Calculated properties

[PBEsol] Fe3InSn2 (Cmmm) (remark: not the ground state): bulk modulus = 120 GPa
[SevenNet-0 (machine-learned potential)] ordered V3As0.75P0.25 (Fm-3): bulk modulus = 172 GPa
[MACE-MPA-0 (machine-learned potential)] Hf3Zr5C2N2 (C2): bulk modulus = 151 GPa
[PET-OMAD-S (machine-learned potential)] BiIn3S6 (P2_1/m): bulk modulus = 31 GPa